Computed values

Task: estimate the MACE-MPA-0 (machine-learned potential) result for Ni3Zn (Pm-3m).
Answer: volume 11.5 Å³/atom

Q: What does PBEsol give for K5LiSb2 (R-3m)?
A: The energy of formation is -0.42 eV/atom.

Task: estimate the PBEsol result for Ba2InSe4 (P21/m).
Answer: volume 30.5 Å³/atom

Q: What does PBEsol give for Zr substituting for U in UAgCu4 (F-43m) (1 in 4) (remark: not the ground state)?
A: The substitution energy is -2.08 eV.